First-principles data

With r²SCAN+U+rVV10, we obtain for BiCoMn₂O₆ (bismuth cobalt manganese oxide) (P2₁/c) (remark: the magnetic order is undecided) a largest atom-resolved magnetic moment of 3.37 μ_B, a magnetization of 0.00 T and an energy gain of the FM state over the most stable alternative spin configuration of -5 meV per magnetic atom.

With r²SCAN+U, we obtain for Lu₂Mn₂O₅ (lutetium manganese oxide) (Pnnm) a largest atom-resolved magnetic moment of 4.07 μ_B, a magnetization of 0.00 T and an energy gain of the FM state over the most stable alternative spin configuration of -59.6 meV per magnetic atom.

Calculations on Ca₃Co₂O₅ (calcium cobalt oxide) (Pmn2₁) with r²SCAN+U yield a largest atom-resolved magnetic moment of 2.48 μ_B, a magnetization of 0.00 T and an energy gain of the FM state over the most stable alternative spin configuration of -43 meV per magnetic atom.

Calculations on NH₄CrCl₃ (Cc) with r²SCAN+rVV10 yield a largest atom-resolved magnetic moment of 3.37 μ_B, a magnetization of 0.00 T and an energy gain of the FM state over the most stable alternative spin configuration of -52 meV per magnetic atom.